We ran HSE06 on Sn substituting for Ge in chalcopyrite CdGeP2 (space group I-42d) (1 in 8) (remark: doubtful: it includes the strain energy of another functional's geometry) and found that its substitutional energy is 0.10 eV.